Calculated properties

[DFT-HSE06] F6MgZn2 (P-31m), (10-10) surface plane, 8.8 Å film: electron affinity (EA) = 2.66 eV
[rVV10] RhTeBr (P3m1), sheet, 1 layer: enthalpy of formation = -0.40 eV atom⁻¹
[BEEF-vdW] TiV5, (110)-oriented film, about 14 Å thick ({211} on the underlying cubic axes): electron work function = 4.01 eV
[r²SCAN+rVV10] Pt3S4SeTe (R3): calculated Eg (direct) = 0.772 eV
[r²SCAN+SOC] In3Pt2Y2 (C2/m): enthalpy of formation = -0.91 eV atom⁻¹
[rVV10] GdIS (Pmmn): net magnetization = 2.33 Bohr magnetons per atom
[DFT-PBEsol] CsNa2RbS2 (P4mm), neutral S monovacancy (VS) (site 1 of 2), 48-atom cell, from the pure elements: E_f = 4.05 eV
[rMS-RPBEl] Ru3V (Pm-3m), (111) surface plane, 6.5 Å film: calculated bandgap = 0.00 eV